{"formula": "zinc-blende GaAs", "sg": "F-43m", "observed": "shear modulus = 47 GPa (polycrystal, 298 K), Young's modulus = 116 GPa, C11 = 118.77 GPa (zincblende, single crystal, 298 K, adiabatic), C12 = 53.72 GPa (zincblende, single crystal, 298 K, adiabatic), C44 = 59.4 GPa (zincblende, single crystal, pure)", "xc": "PBE", "polycrystalline shear modulus in the Voigt-Reuss-Hill approximation [GPa]": 40.52, "VRH Young's modulus [GPa]": 99.55, "C11 [GPa]": 99.54, "C12 [GPa]": 41.93, "C44 [GPa]": 50.92}
{"formula": "Janus SnSSe", "sg": "P3m1", "xc": "vdW-DF-cx", "polycrystalline shear modulus in the Voigt-Reuss-Hill approximation [GPa]": 21.56, "VRH Young's modulus [GPa]": 53.70, "C11 [GPa]": 108.1, "C12 [GPa]": 28.45, "C13 [GPa]": 17.17}
{"formula": "Cs2TaNbO6", "sg": "Pmm2", "xc": "PBE", "polycrystalline shear modulus in the Voigt-Reuss-Hill approximation [GPa]": 29.69, "VRH Young's modulus [GPa]": 77.25, "Hill-averaged Poisson ratio": 0.301, "aggregate compressional wave velocity VP [km/s]": 4.289, "polycrystalline transverse sound velocity [km/s]": 2.289}
{"formula": "Sc4GaN5", "sg": "Immm", "xc": "SevenNet-0 (machine-learned potential)", "polycrystalline shear modulus in the Voigt-Reuss-Hill approximation [GPa]": 113.5, "VRH Young's modulus [GPa]": 287.7, "Hill-averaged Poisson ratio": 0.268, "aggregate compressional wave velocity VP [km/s]": 8.659, "polycrystalline transverse sound velocity [km/s]": 4.877, "Debye temperature ΘD from the average sound velocity [K]": 723.6}
{"formula": "cubic Ca3Cu8", "sg": "Im-3m, no. 229", "xc": "MACE-MPA-0 (machine-learned potential)", "polycrystalline shear modulus in the Voigt-Reuss-Hill approximation [GPa]": 30.87, "VRH Young's modulus [GPa]": 79.38, "C11 [GPa]": 97.64, "C12 [GPa]": 43.80, "C44 [GPa]": 33.83, "Hill-averaged Poisson ratio": 0.286}
{"formula": "trigonal Cd6SSe4Te", "sg": "P3m1, no. 156", "xc": "PBE", "remark": "doubtful", "polycrystalline shear modulus in the Voigt-Reuss-Hill approximation [GPa]": 12.59, "VRH Young's modulus [GPa]": 34.43, "C11 [GPa]": 60.33, "C12 [GPa]": 39.14, "C13 [GPa]": 30.26, "C33 [GPa]": 69.99}
{"formula": "rhombohedral CdZnSSe", "sg": "R3m, no. 160", "case": "fixed HgZnSSe cell", "xc": "RPBE", "polycrystalline shear modulus in the Voigt-Reuss-Hill approximation [GPa]": 18.01, "VRH Young's modulus [GPa]": 48.18, "C11 [GPa]": 80.69, "C12 [GPa]": 36.75, "C13 [GPa]": 30.80}
{"formula": "Cd2SSe", "sg": "P3m1", "xc": "Stillinger-Weber (force field)", "polycrystalline shear modulus in the Voigt-Reuss-Hill approximation [GPa]": 35.97, "VRH Young's modulus [GPa]": 89.21, "C11 [GPa]": 107.1, "C12 [GPa]": 34.41, "C13 [GPa]": 30.06, "C33 [GPa]": 111.5}
{"formula": "trigonal W2MoCrN4", "sg": "P3m1, no. 156", "xc": "PET-OMat-S (machine-learned potential)", "polycrystalline shear modulus in the Voigt-Reuss-Hill approximation [GPa]": 179.4, "VRH Young's modulus [GPa]": 449.9, "C11 [GPa]": 531.5, "C12 [GPa]": 190.7, "C13 [GPa]": 160.9, "C33 [GPa]": 661.8}
{"formula": "Hg2STe", "sg": "P3m1", "xc": "PBEsol", "remark": "doubtful", "polycrystalline shear modulus in the Voigt-Reuss-Hill approximation [GPa]": 12.87, "VRH Young's modulus [GPa]": 35.40, "C11 [GPa]": 64.68, "C12 [GPa]": 40.08, "C13 [GPa]": 34.19, "C33 [GPa]": 82.33}
{"formula": "ZrPtS4", "sg": "P-3m1", "xc": "MACE-MPA-0+D3(BJ) (machine-learned potential)", "polycrystalline shear modulus in the Voigt-Reuss-Hill approximation [GPa]": 24.90, "VRH Young's modulus [GPa]": 62.73, "C11 [GPa]": 156.9, "C12 [GPa]": 46.07, "C13 [GPa]": 14.06, "C33 [GPa]": 35.95}
{"formula": "trigonal GeSi3C3Sn", "sg": "P3m1, no. 156", "xc": "PET-OMat-S (machine-learned potential)", "polycrystalline shear modulus in the Voigt-Reuss-Hill approximation [GPa]": 79.41, "VRH Young's modulus [GPa]": 198.0, "C11 [GPa]": 220.0, "C12 [GPa]": 69.61, "C13 [GPa]": 76.50, "C33 [GPa]": 299.1}
{"formula": "tetragonal Y2GaN3", "sg": "I4/mmm, no. 139", "xc": "PET-OMat-S (machine-learned potential)", "polycrystalline shear modulus in the Voigt-Reuss-Hill approximation [GPa]": 97.47, "VRH Young's modulus [GPa]": 238.4, "C11 [GPa]": 274.6, "C12 [GPa]": 43.88, "C13 [GPa]": 98.02, "C33 [GPa]": 265.3}
{"formula": "tetragonal ZnSiBi2", "sg": "P4/mmm, no. 123", "xc": "MACE-MPA-0 (machine-learned potential)", "polycrystalline shear modulus in the Voigt-Reuss-Hill approximation [GPa]": 6.55, "VRH Young's modulus [GPa]": 18.84, "C11 [GPa]": 54.25, "C12 [GPa]": 47.61, "C13 [GPa]": 47.00, "C33 [GPa]": 61.90}
{"formula": "zinc-blende SiGe", "xc": "LDA", "polycrystalline shear modulus in the Voigt-Reuss-Hill approximation [GPa]": 62.59, "VRH Young's modulus [GPa]": 151.1, "relative energy E_rel (reference: Pmc21 structure) [meV/atom]": 7.46}
{"formula": "antiperovskite Ca3PbO", "sg": "Pm-3m", "xc": "vdW-DF-cx", "polycrystalline shear modulus in the Voigt-Reuss-Hill approximation [GPa]": 49.94, "VRH Young's modulus [GPa]": 116.3, "C11 [GPa]": 115.8, "C12 [GPa]": 28.85, "C44 [GPa]": 54.77, "Hill-averaged Poisson ratio": 0.165}
{"formula": "monoclinic LuYTa2O8", "sg": "C2, no. 5", "xc": "SevenNet-l3i5+D3(BJ) (machine-learned potential)", "polycrystalline shear modulus in the Voigt-Reuss-Hill approximation [GPa]": 72.82, "VRH Young's modulus [GPa]": 189.5}
{"formula": "trigonal Ta3Nb4TiC4", "sg": "P3m1, no. 156", "xc": "MACE-MPA-0 (machine-learned potential)", "polycrystalline shear modulus in the Voigt-Reuss-Hill approximation [GPa]": 92.41, "VRH Young's modulus [GPa]": 245.8, "C11 [GPa]": 423.7, "C12 [GPa]": 160.7, "C13 [GPa]": 146.4, "C33 [GPa]": 415.2}
{"formula": "Sr2HfTaO6", "sg": "P4/mmm", "xc": "MACE-MPA-0 (machine-learned potential)", "polycrystalline shear modulus in the Voigt-Reuss-Hill approximation [GPa]": 78.34, "VRH Young's modulus [GPa]": 202.7, "C11 [GPa]": 261.1, "C12 [GPa]": 142.4, "C13 [GPa]": 85.29, "C33 [GPa]": 324.9}
{"formula": "GaAlAsSb", "sg": "P3m1", "xc": "PBE", "remark": "doubtful", "polycrystalline shear modulus in the Voigt-Reuss-Hill approximation [GPa]": 29.07, "VRH Young's modulus [GPa]": 73.57, "C11 [GPa]": 90.15, "C12 [GPa]": 38.25, "C13 [GPa]": 23.93, "C33 [GPa]": 118.8}
{"formula": "α-Co", "sg": "P63/mmc, no. 194", "observed": "shear modulus = 77.47 GPa (averaged experimental value referred to 0 K), Young's modulus = 215 GPa (α (hexagonal), 293 K), C11 = 307 GPa (hcp), C12 = 165 GPa (hcp), C13 = 103 GPa (hexagonal, single crystal, 298 K, adiabatic), C33 = 358.1 GPa (hcp, single crystal, 298 K, adiabatic)", "xc": "MACE-MPA-0 (machine-learned potential)", "polycrystalline shear modulus in the Voigt-Reuss-Hill approximation [GPa]": 92.78, "VRH Young's modulus [GPa]": 241.3, "C11 [GPa]": 330.5, "C12 [GPa]": 152.9, "C13 [GPa]": 110.9, "C33 [GPa]": 401.0}
{"formula": "tetragonal YGaAl2N4", "sg": "P-42m, no. 111", "xc": "PET-OMat-S (machine-learned potential)", "polycrystalline shear modulus in the Voigt-Reuss-Hill approximation [GPa]": 58.35, "VRH Young's modulus [GPa]": 155.4, "C11 [GPa]": 211.9, "C12 [GPa]": 122.7, "C13 [GPa]": 125.6, "C33 [GPa]": 215.2}
{"formula": "PdPtNi6", "sg": "Pmm2", "xc": "PET-OMat-S (machine-learned potential)", "polycrystalline shear modulus in the Voigt-Reuss-Hill approximation [GPa]": 63.45, "VRH Young's modulus [GPa]": 171.9}
{"formula": "orthorhombic PbSrHf2O6", "sg": "Pmm2, no. 25", "xc": "PBE", "polycrystalline shear modulus in the Voigt-Reuss-Hill approximation [GPa]": 60.04, "VRH Young's modulus [GPa]": 157.1, "Hill-averaged Poisson ratio": 0.308, "aggregate compressional wave velocity VP [km/s]": 5.034, "polycrystalline transverse sound velocity [km/s]": 2.651}